In3GaO6 (R3)
functional: HSE06@PBE
computed smallest direct gap: 2.700 eV

SnPtS4 (P-3m1, trigonal)
functional: AM05
hole mass (harmonic mean over directions): 1.394 m_e

GdTeF (Pnma, orthorhombic)
functional: PBE+U
lattice constant a: 10.89 Å
lattice constant b: 4.293 Å
lattice constant c: 6.777 Å

ScCu2AlO4 (P-3m1, trigonal), on the lattice of ScCu2GaO4
functional: PBE
static permittivity: 12.8

SrHfO3 (Imma), +0.5% uniaxial strain along [100]
functional: AM05
volume: 13.6 Å³/atom

ZrTi2 (P6/mmm, hexagonal), +0.5% biaxial strain in the (0001) plane
functional: SevenNet-0 (machine-learned potential)
remark: without LO-TO splitting
top optical phonon: 134 cm-1

Li4CoF7 (F-43m), +1.5% biaxial strain in the (001) plane
functional: PBE
remark: doubtful
largest spin moment on one atom: 3.133 μB

ordered In0.5Ga0.5As (P-4m2, tetragonal), on the lattice of InGaSb2
functional: PBEsol
bulk modulus: 17 GPa

AgVO3 (Fd-3m, cubic), on the lattice of AgTaO3
functional: PBEsol
computed band gap: 0.53 eV

ordered In0.375Ga0.375Al0.25N (Cm, monoclinic), -1.5% biaxial strain in the (100) plane
functional: PBE
lattice constant a: 22.66 Å
lattice constant b: 3.270 Å
lattice constant c: 5.679 Å
density: 5.866 g/cm³
mean distance to the nearest neighbour: 1.967 Å
shortest distance from N to its first shell of neighbours: 1.868 Å

Hf2VCN2 (Imm2, orthorhombic), -1.5% biaxial strain in the (010) plane
functional: r2SCAN
remark: not the ground state; doubtful
lattice constant a: 3.092 Å
lattice constant b: 4.491 Å
lattice constant c: 9.256 Å
density: 11.58 g/cm³
mean distance to the nearest neighbour: 2.146 Å
shortest distance from Hf to its first shell of neighbours: 2.163 Å

ordered Mg0.2Zn0.8O (R3m, rhombohedral), +1.5% biaxial strain in the (0001) plane
functional: PBE
computed band gap: 0.91 eV
expt.: Mg0.2Zn0.8O (alloy, wurtzite, P63mc): optical gap 3.75 eV (film, 300 K, nominal composition, Mg fraction 0.1725 by EDX, Tauc plot of absorption)